Simulation summary

We ran r2SCAN on the 193Ir Mössbauer resonance in Ir<sub>3</sub>Si<sub>7</sub> in Im-3m and found that its Ir IS vs. Ir metal is 0.57 mm/s.

When C12H11IN2S in Cc is calculated with r²SCAN+rVV10 shifted to the HSE06 gap, the direct absorption onset at α = 1 μm⁻¹ is 4.07 eV, the computed onset–gap separation (E<sub>onset</sub> − E<sub>gap</sub>) is 0.18 eV, the direct absorption onset at α = 10 μm⁻¹ is 4.54 eV, the α<sub>dir</sub>(589 nm) is 0.00 per μm and the limiting efficiency of a 0.5-micrometre-thick solar cell based on the direct absorption spectrum is 0.0 %.

When Co5Si3 in P63/mcm is calculated with r2SCAN, the Drude plasma frequency is 3.11 eV, the rms band velocity at the Fermi level is 2.61 ×10⁵ m/s, the product of electrical resistivity ρ and carrier mean free path λ is 17.2 ×10⁻¹⁶ Ω m², the minimum unscreened plasma frequency is 2.41 eV, the largest principal value of ω<sub>p</sub> is 4.16 eV and the resistivity scaling figure of merit ρλ for the best axis is 8.80 ×10⁻¹⁶ Ω m².

We ran r2SCAN on MgNiIn<sub>5</sub> in P4/mmm and found that its mean Bader basin volume V<sub>Bader</sub> of Mg is 7.8 Å^3, its mean Bader basin volume V<sub>Bader</sub> of Ni is 16.0 Å^3 and its mean Bader basin volume V<sub>Bader</sub> of In is 26.1 Å^3.

When NiCl<sub>6</sub>F<sub>2</sub> in C2/m is calculated with r2SCAN, the average spin moment per Ni atom including induced moments is 1.74 Bohr magnetons.

We ran r2SCAN on Y₂CoNiC in #123 and found that its Drude plasma frequency is 3.31 eV, its rms band velocity at the Fermi level is 4.39 ×10⁵ m/s, its product of electrical resistivity ρ and carrier mean free path λ is 20.3 ×10⁻¹⁶ Ω m², its minimum unscreened plasma frequency is 3.21 eV, its largest principal value of ω<sub>p</sub> is 3.49 eV and its resistivity scaling figure of merit ρλ for the best axis is 20.0 ×10⁻¹⁶ Ω m².

When Mg<sub>4</sub>Ni<sub>3</sub>Cu in P4/mmm is calculated with r2SCAN, the R(450 nm) is 55 %, the R(550 nm) is 54 %, the R(633 nm) is 58 % and the R(650 nm) is 59 %.

We ran r²SCAN+rVV10 shifted to the HSE06 gap on ZnScInTe<sub>3</sub> in Pnma and found that its a-axis refractive index at 589 nm is 4.46, its n<sub>b</sub>(589 nm) is 4.38 and its refractive index for 589 nm light polarised parallel to the c-axis is 4.16.